First-principles data

compound & system & functional & remark & switching barrier [meV per 4-atom cell] \\
\hline
2D GeTe (monolayer, SnS prototype) & homogeneous switching at fixed cell & HSE06 on r2SCAN+rVV10 geometries & not checked against measurements; not at this method's own saddle & 85.56 \\
an SnS-type monolayer of PbSnSeTe (Sn and Te above, Pb and Se below) & uniform polarization reversal at fixed lattice & HSE06 on r2SCAN+rVV10 geometries & not checked against measurements; not at this method's own saddle & 2.01 \\
an SnS-type monolayer of SnGeTe2 (Ge and Te above, Sn and Te below) & uniform polarization reversal at fixed lattice & PBEsol & not checked against measurements & 13.67 \\
monolayer SnSiSSe adopting the SnS structure, with Si and S located above Sn and Se & homogeneous switching at fixed cell & PBEsol & not checked against measurements; the gap closes away from the polar form, so it's sensitive to the k-mesh & 543.18 \\
Janus monolayer of SnS-type SnSiTe2 with the SiTe half above and the SnTe half below & homogeneous switching at fixed cell & HSE06 on r2SCAN+rVV10 geometries & not checked against measurements; not at this method's own saddle & 198.60 \\
monolayer PbGeSSe adopting the SnS structure, with Ge and S located above Pb and Se & homogeneous switching at fixed cell & PBEsol & not checked against measurements & 178.50 \\